IrIn5 (I4/mcm), (100) surface, 3.5 Å film by optB88-vdW → electronic DOS in a window of about ±0.2 eV centered on the Fermi energy 0.497 states/eV per atom
TiNb₂N₃(112̄0) surface (P6̄m2), 8.7 Å film by DFT (PBEsol) → electronic DOS in a window of about ±0.2 eV centered on the Fermi energy 0.611 states/eV per atom
MgSc₂In(110) surface (Pmmm), 10.3 Å film by hybrid DFT (HSE06) → electronic DOS in a window of about ±0.2 eV centered on the Fermi energy 0.943 states/eV per atom
Sn₃Ge₄C (P3m1) by WC → electronic DOS in a window of about ±0.2 eV centered on the Fermi energy 0.110 states/eV per atom
BaMgGa3 (I-4m2), (100) surface, 9.0 Å film by HISS → electronic DOS in a window of about ±0.2 eV centered on the Fermi energy 0.375 states/eV per atom
ScSi (scandium monosilicide) (Pnma), (001) surface plane, 7.9 Å film by DFT (r2SCAN) → electronic DOS in a window of about ±0.2 eV centered on the Fermi energy 0.778 states/eV per atom
MgYPd, thin (001)-oriented layer, about 13 Å thick (on the ordered crystal's own axes), with Yb for the outermost Y by hybrid DFT (HSE06) → electronic DOS in a window of about ±0.2 eV centered on the Fermi energy 0.408 states/eV per atom
W2PtPd3 (Pmm2), (110) surface, 4.5 Å film by DFT (r2SCAN) → electronic DOS in a window of about ±0.2 eV centered on the Fermi energy 0.749 states/eV per atom
SrRu₂Ge₂ (I4/mmm) by r2SCAN-L → electronic DOS in a window of about ±0.2 eV centered on the Fermi energy 0.425 states/eV per atom
ScZrRuIr (F-43m), (110) surface, 9.1 Å film by optB88-vdW (remark: doubtful) → electronic DOS in a window of about ±0.2 eV centered on the Fermi energy 0.704 states/eV per atom
MnFe2Ni3 (P4/mmm), (101) surface, 7.2 Å film by hybrid DFT (HSE06) → electronic DOS in a window of about ±0.2 eV centered on the Fermi energy 0.340 states/eV per atom, degree of spin polarisation around EF -34.87 %, maximum spin magnetic moment on a single atom 4.041 μB
Ti5Co3Al2 (P4/mmm), (110) surface, 6.1 Å film by BEEF-vdW → electronic DOS in a window of about ±0.2 eV centered on the Fermi energy 0.957 states/eV per atom, degree of spin polarisation around EF 0.88 %, maximum spin magnetic moment on a single atom 0.277 μB